DFT results

compound & system & theory & remark & result \\
\hline
non-crystalline InGaZnO$_{4}$ & O atom (bonded to 1 Ga and 2 Zn; 3.01 Å from the defect) at an O vacancy holding two H (charge 0; as two H on metals; the missing O was bonded to 1 In, 1 Ga and 1 Zn; nearest metals Ga at 1.8 Å, Zn at 2.2 Å, In at 2.3 Å, Zn at 2.8 Å and Ga at 3.6 Å) & HSE06 on r²SCAN geometries & such values missed their lab check; a learned potential made the glass; includes a lasting rearrangement of the glass & ¹⁷O quadrupolar coupling constant C_Q 4.83 MHz \\
gaseous GaCl2(NEtMe) & name: dichloro(ethylmethylamido)gallium & r²SCAN-D4//ωB97X-D3(BJ) & not checked against measurements & adiabatic ionisation potential (AIP) 8.04 eV; adiabatic electron affinity (EA_a) 1.32 eV; VDE of the anion 2.29 eV \\